Calculated properties

| Formula | Space group | Case | observed | Theory | ΔHf [eV per atom] |
|---|---|---|---|---|---|
| Cu2Si0.25Ge0.75Se3 | Cc, No. 9 | randomly substituted solid solution | - | r2SCAN meta-GGA | -0.31 |
| SnxMo1−xS2 (x = 0.857) | P-3m1, No. 164 | randomly substituted solid solution | - | r2SCAN+rVV10 | -0.53 |
| LaS2 | Pnma | - | LaS2 (phase not stated): formation enthalpy -156.7 kcal/mol, or -2.265 eV/atom (298 K) | r2SCAN meta-GGA | -2.15 |
| MnAl2O4 spinel | Fd-3m | - | formation enthalpy -2100 kJ/mol (298 K) | r2SCAN+U | -3.02 |